DFT results

| crystal | symmetry | theory | remark | result |
|---|---|---|---|---|
| ThGa₂ | P6/mmm, No. 191 | HSE06+SOC | - | intrinsic carrier concentration ni at T = 300 K 4.4e+20 cm^-3; intrinsic carrier concentration ni at T = 600 K 4.8e+20 cm^-3; intrinsic carrier concentration ni at T = 900 K 5.4e+20 cm^-3 |
| Ba₂BiInS₅ | Cmc2₁, No. 36 | HSE06+SOC | - | intrinsic carrier concentration ni at T = 900 K 5.4e+14 cm^-3 |
| Ni2Sc2O7 | Fd-3m | HSE06+SOC | - | intrinsic carrier concentration ni at T = 900 K 1.8e+15 cm^-3 |
| Ca₂CdP₂ | Cmc2₁, No. 36 | HSE06+SOC | - | intrinsic carrier concentration ni at T = 900 K 3.1e+14 cm^-3 |
| CuC₂NH₂Br | P-1, No. 2 | HSE06+SOC | - | intrinsic carrier concentration ni at T = 900 K 2.1e+15 cm^-3 |
| Ba₄Bi₃SbO₁₂ | C2/m, No. 12 | HSE06+SOC | - | intrinsic carrier concentration ni at T = 600 K 2.2e+14 cm^-3 |
| YCuO₃ | Pbcm, No. 57 | r²SCAN+SOC | The undoped crystal's own electrons and holes change the coefficient by 10 μV/K or more up to 10¹⁸ per cm³ at 900 K, and the second set's often at heavier doping and lower temperature too. Those values hang on the gap, and on giving electrons and holes the same relaxation time. r2SCAN usually makes a gap too narrow | intrinsic carrier concentration ni at T = 600 K 2.3e+15 cm^-3 |
| SrInAsO | P6₃mc, No. 186 | r²SCAN+SOC | - | intrinsic carrier concentration ni at T = 600 K 4.1e+13 cm^-3 |
| In₂MoO₆ | P4₂/mnm, No. 136 | r²SCAN+SOC | The undoped crystal's own electrons and holes change the coefficient by 10 μV/K or more up to 10¹⁸ per cm³ at 900 K, and the second set's often at heavier doping and lower temperature too. Those values hang on the gap, and on giving electrons and holes the same relaxation time. r2SCAN usually makes a gap too narrow. HSE06 gives these bands a gap of 2.32 eV | intrinsic carrier concentration ni at T = 600 K 2.7e+14 cm^-3 |
| ordered Hg₀.₂₅Cd₀.₇₅S | Pmn2₁, No. 31 | r²SCAN+SOC | - | intrinsic carrier concentration ni at T = 600 K 3e+14 cm^-3 |
| Na3As | P63/mmc | r²SCAN+SOC | The undoped crystal's own electrons and holes change the coefficient by 10 μV/K or more up to 10¹⁸ per cm³ at 600 K and up to 10¹⁹ at 900 K, and the second set's often at heavier doping and lower temperature too. Those values, of which some even have their sign reversed, hang on the gap, and on giving electrons and holes the same relaxation time. r2SCAN usually makes a gap too narrow. HSE06 gives these bands a gap of 0.66 eV | intrinsic carrier concentration ni at T = 300 K 4.9e+13 cm^-3 |
| Bi3SbSe6 | P21/m | r²SCAN+SOC | The undoped crystal's own electrons and holes change the coefficient by 10 μV/K or more up to 10¹⁸ per cm³ at 600 K and up to 10¹⁹ at 900 K, and the second set's often at heavier doping and lower temperature too. Those values, of which some even have their sign reversed, hang on the gap, and on giving electrons and holes the same relaxation time. r2SCAN usually makes a gap too narrow. HSE06 gives these bands a gap of 0.86 eV | intrinsic carrier concentration ni at T = 300 K 9.9e+13 cm^-3 |
| C₁₄H₁₂CdN₈S₂ | P-1, No. 2 | r²SCAN+SOC | The holes are so heavy that they may hop rather than move in bands, which the calculation assumes | intrinsic carrier concentration ni at T = 900 K 3.5e+15 cm^-3 |
| Cu₃Ta₇O₁₉ | P6₃/m, No. 176 | r²SCAN+SOC | The undoped crystal's own electrons and holes change the coefficient by 10 μV/K or more up to 10¹⁸ per cm³ at 900 K, and the second set's often at heavier doping and lower temperature too. Those values hang on the gap, and on giving electrons and holes the same relaxation time. r2SCAN usually makes a gap too narrow. In the DFT code and without spin-orbit coupling, HSE06 gives these bands a gap of 2.45 eV | intrinsic carrier concentration ni at T = 600 K 7.7e+14 cm^-3 |
| perovskite calcium zirconium sulfide | Pnma, No. 62 | HSE06+SOC | - | intrinsic carrier concentration ni at T = 900 K 4e+14 cm^-3 |
| Zn5TeSe4 | I-4m2 | HSE06+SOC | - | intrinsic carrier concentration ni at T = 900 K 1.9e+14 cm^-3 |